DFT results

When Na on the In site (NaIn) in cubic In2O3 (charge -1, spin 1/2, on the In site with 6 O at a mean 2.18 Å, about C1 symmetry, nucleus: In with 6 O at 2.13 to 2.25 Å, 2.22 Å from the atom with the most spin) is calculated with HSE (remark: this charge is never the stable one; the isotropic part lacks core polarization), the ¹¹⁵In isotropic hyperfine constant is -71.5 MHz and the b(¹¹⁵In) (A∥ = a + 2b) is -2.50 MHz.